Task: estimate the HSE06 result for BiCa4TeSBr (I-4m2, No. 119) (remark: doubtful: it includes the strain energy of another functional's geometry).
Answer: energy of mixing from Ca4BiTe2Br and Ca4BiS2Br in the I4/mmm structure 2.086 meV/atom